Calculated properties

Calculations on the initial uptake of bis(tert-butylimido)bis(dimethylamido)molybdenum with no inhibitor on clean Cu(111) surface versus an a-SiO2 surface with 4.1 OH groups per nm² (10 Pa precursor partial pressure) with transition-state theory on rev-vdW-DF2//r2SCAN+rVV10 (no better than guessing on published processes) (remark: this method missed its lab check on sticking probabilities; first steps on ideal surfaces, not a film's selectivity; one patch of a glass that a learned potential made; the limits are for a further step that takes 1 s or no time; the slab has a lower form; this approach missed its lab check on selectivity; uptake on SiO2 may be too high) yield a lower limit of log10 of the uptake-rate ratio Cu(111)/SiO2 at 350 °C of -6.6.